DFT results

DFT (r2SCAN) gives GaAl4As5 [I-4] a hole mass (harmonic mean over directions) of 0.239 m_e.
DFT (PBEsol) gives Cu2CdTiS4 [No. 121] (remark: doubtful) a hole mass (harmonic mean over directions) of 1.020 m_e.
DFT-LDA gives Se2S [C2] (remark: doubtful) a hole mass (harmonic mean over directions) of 0.215 m_e.
PBE+D4 gives CaMgSiCO6 [R3] (remark: doubtful) a hole mass (harmonic mean over directions) of 7.369 m_e.
PBE+D3(BJ) gives a free-standing 2D crystal of BiSbTe$_3$ [R3m, No. 160] (3L) a hole mass (harmonic mean over directions) of 0.346 m_e.
rev-vdW-DF2 gives GaSe (gallium(II) selenide) [C2/m, No. 12] a hole mass (harmonic mean over directions) of 0.286 m_e. Measurements on GaSe (phase not stated) find a hole mass of 0.5 m_e (density-of-states, approximate value, p-type, Hall constant).
DFT-LDA predicts that a free-standing 2D crystal of β-zirconium nitride chloride (2L) has a hole mass (harmonic mean over directions) of 1.332 m_e.
DFT (r2SCAN) predicts that Cd$_4$H$_5$F$_3$ [P$\bar{4}$3m, No. 215] has a hole mass (harmonic mean over directions) of 0.494 m_e and a highest zone-centre vibration of the computed cell of 1043 cm⁻¹.
DFT (PBE) gives TiSiCO$_6$ [P2, No. 3] (remark: doubtful) a hole mass (harmonic mean over directions) of 2.032 m_e.
DFT (PBEsol) predicts that ilmenite cadmium titanium oxide (remark: doubtful) has a hole mass (harmonic mean over directions) of 1.425 m_e.
PBE+D3(BJ) predicts that a free-standing 2D crystal of BiSb$_5$Te$_9$ [Cm, No. 8] (2L) has a hole mass (harmonic mean over directions) of 0.220 m_e.
DFT-LDA gives WMoSe4 [Pmma] a hole mass (harmonic mean over directions) of 0.943 m_e.